Simulation summary

[r2SCAN] LaZrTiIr2 in I-4m2: mean Bader atomic volume of lanthanum = 22.6 Å³, mean Bader atomic volume of zirconium = 14.6 Å³, mean Bader atomic volume of titanium = 11.5 Å³, mean Bader atomic volume of iridium = 29.4 Å³
[r2SCAN] Ca8Mg2Pt in C2/m, #12: mean Bader atomic volume of calcium = 20.8 Å³, mean Bader atomic volume of magnesium = 72.3 Å³, mean Bader atomic volume of platinum = 64.3 Å³
[r²SCAN+U+rVV10] CrO(PO4) in P-1, #2: mean Bader atomic volume of chromium = 7.0 Å³, mean Bader atomic volume of phosphorus = 2.8 Å³, mean Bader atomic volume of oxygen = 15.1 Å³
[r2SCAN] Pr3ReO8 in P2_1/c, #14: mean Bader atomic volume of praseodymium = 16.7 Å³, mean Bader atomic volume of rhenium = 8.6 Å³, mean Bader atomic volume of oxygen = 13.2 Å³
[r2SCAN] LuCu2 in Imma, #74: mean Bader atomic volume of lutetium = 15.1 Å³, mean Bader atomic volume of copper = 17.3 Å³
[r2SCAN] AgGaCr4S8 in F-43m, #216: mean Bader atomic volume of silver = 20.4 Å³, mean Bader atomic volume of gallium = 13.3 Å³, mean Bader atomic volume of chromium = 9.8 Å³, mean Bader atomic volume of sulfur = 23.1 Å³
[r²SCAN+rVV10] CsK2Hg2Br7 in I4/mmm: mean Bader atomic volume of cesium = 39.0 Å³, mean Bader atomic volume of potassium = 24.2 Å³, mean Bader atomic volume of mercury = 20.3 Å³, mean Bader atomic volume of bromine = 39.5 Å³
[r2SCAN] ZnAuO2 in R-3m: mean Bader atomic volume of zinc = 8.1 Å³, mean Bader atomic volume of gold = 18.4 Å³, mean Bader atomic volume of oxygen = 11.0 Å³